{"formula": "(010)-oriented Zn₃PI₂Br surface", "sg": "Pm", "xc": "band alignment in G0W0 (on r2SCAN's bands)", "IP (G0W0) [eV]": 6.72, "E_vac − E_CBM (G0W0, most stable face) [eV]": 3.60}
{"formula": "(011)-oriented Y₃Ni₂Ga₉ surface", "sg": "Immm", "xc": "DFT-r2SCAN", "remark": "on (011), next to Ga and Y", "dissociative adsorption barrier of gas-phase H₂ (r2SCAN) [eV]": 0.12, "ΔE‡_diss(H₂*, r²SCAN) [eV]": 0.35, "r2SCAN transition-state energy for H₂ dissociation [eV]": 0.12, "r2SCAN final-state (FS) energy of H₂ split into neighbouring adsorbates [eV]": -0.18}